amorphous multicomponent oxide with In, Ga and Zn cations in a mole ratio of 2:3:1, O atom (bonded to 1 In, 1 Ga and 1 Zn; 3.83 Å from the defect) at an O vacancy (charge 0; the missing O was bonded to 2 In and 1 Ga; nearest metals Ga at 1.5 Å, In at 1.7 Å, In at 2.5 Å, Ga at 2.8 Å and Zn at 3.1 Å) by r²SCAN (remark: not checked against measurements; a learned potential made the glass; with the core hole its sign may differ) -> initial-state O 1s binding-energy shift (relative to its element's mean in the defect-free film) -0.16 eV, initial-state O 1s binding-energy shift (relative to the same atom without the defect) -0.10 eV
the reaction Ta(N(CH3)2)5(NH2)* → Ta(HN(CH3)2)(N(CH3)2)4(NH)* on N-terminated ε-TaN(10-11) by optB88-vdW//rev-vdW-DF2 (remark: the same calculation in rev-vdW-DF2 missed its lab check; only an estimate, as no saddle converged; further bonds break past the saddle) -> activation barrier from the adsorbed reactant 1.36 eV
Ga-Zn-O in the amorphous phase (Ga:Zn at. ratio 5:1), O atom (neighbours Ga at 1.86 Å (which has 5 O), Ga at 1.87 Å (3 O), Ga at 1.87 Å (4 O); 2.99 Å from the defect) at an O vacancy with one H 2.3 Å away (charge 0; as H on metal; the missing O was bonded to 3 Ga; the metals nearest to the vacant site are Ga at 1.8 Å, Ga at 2.0 Å, Ga at 2.2 Å, Ga at 3.1 Å and Zn at 3.4 Å) by r²SCAN (remark: not checked against measurements; a learned potential made the glass; this form is never the stable one in HSE06) -> isotropic ¹⁷O hyperfine coupling -51.1 MHz, principal ¹⁷O hyperfine value (smallest in size) -43.5 MHz, principal ¹⁷O hyperfine value (middle in size) -43.8 MHz, principal ¹⁷O hyperfine value (largest in size) -66.1 MHz
α-alumina, Zr on the Al site complexed with Mg on the Al site (ZrAl–MgAl), -1 charge state, S = 1/2, symmetry close to C1 by DD-PBE0 on HSE06 geometries -> net spin on all the Al atoms 0.03 electrons, net spin on all the Mg atoms 0.00 electrons, net spin on all the O atoms 0.26 electrons, net spin on all the Zr atoms 0.71 electrons
Si(CF3)(OH)2-OSiH3 + HF Si-O bond-cleavage step in water, on a cluster model of a low-κ film or silane monolayer, 3 extra explicit H2O, [etchant] = 1 M, associative pathway by ωB97M-V/C-PCM//B3LYP-D4 (remark: this method missed its lab check) -> Gibbs energy barrier at 25 °C (largest rise from the reactants or any minimum reached first) 38.5 kJ/mol, log10 of the Eyring rate per bond in s⁻¹ (25 °C, 1 mol/L of etchant) 6.1
bare (0001)-oriented cobalt surface, C atom (bonded to 3 H and C) of intact adsorbed EtCOOH, coverage 1.19 × 10¹⁴ cm⁻² by RPBE ΔSCF on r2SCAN+rVV10 geometries (remark: not checked against measurements; the hole is probably overscreened in this small cell) -> core-level C 1s binding-energy shift (relative to C bonded to 3 H and C in gaseous EtCOOH, after adding the adsorbate-free surface's work function) -0.70 eV
Al(CH3)2 on the Al/Rh-terminated (110) surface of RhAl at an initial F coverage of 11.9 atoms nm⁻², 1.01 nm² surface supercell by rev-vdW-DF2 (remark: this method missed its lab check on clean surfaces; the surface itself rearranges; the layer rearranges into a lower form than its reference; an adsorbed state may be short-lived; the layer has a lower arrangement that the search missed; may include a further rebuilding of the surface) -> formation energy (against Al(s), CH4(g) and H2(g)) -1.44 eV
Nb (niobium) (Im-3m), vacancy-mediated migration of Ir, substitutional on the Nb site, paired with V_Nb by RPBE on r2SCAN geometries (remark: the same calculation in r2SCAN missed its lab check on differences between solutes) -> activation energy of diffusion with equilibrium vacancies 4.15 eV, activation energy of diffusion at a fixed vacancy concentration 1.54 eV
CH3CH2I adsorbed on Mo(110) precovered with 3.6 PF3 per nm², 1.12 nm² cell by rev-vdW-DF2 (remark: this method missed its lab check on clean surfaces) -> adsorption energy (negative if bound) -1.74 eV, change in adsorption energy from the clean surface (positive if weaker) -0.33 eV
Zr(NEtMe)4 adsorbed on α-cristobalite SiO2(101) with 4.9 F per nm², coverage 0.61 per nm², intact by r2SCAN+rVV10 -> deformation energy of the surface 0.01 eV, deformation energy of the adsorbate 0.06 eV, interaction energy of the deformed adsorbate and surface -0.78 eV, nonlocal dispersion term of the adsorption energy -0.58 eV
diamond cubic Si (Fd-3m), interstitial Cu, charge 0, spin 1/2, about Td symmetry, nucleus: Si with 4 Si at 2.36 to 2.39 Å and 1 Cu at 2.71 Å, 2.71 Å from the atom with the most spin, mean of 6 alike by r2SCAN on HSE06 geometries (remark: probably depends on the cell's size; the isotropic part lacks core polarization) -> isotropic ²⁹Si hyperfine coupling a -20.5 MHz, axial ²⁹Si hyperfine coupling b (A∥ = a + 2b) -0.32 MHz
amorphous Al2O3 on an amorphous InGaZn4O7 substrate, Al atom (bonded to 3 O at 1.72 to 1.82 Å and 1 N at 1.90 Å; bonded to the added N; 0.6 Å into the amorphous InGaZn4O7 from the interface) at an O vacancy with added N (charge -1; 0.9 Å into the amorphous InGaZn4O7 from the interface) in a stack by HSE (remark: one small model of the interface) -> intrinsic-atomic-orbital (IAO) charge of Al (ground state) 1.20 e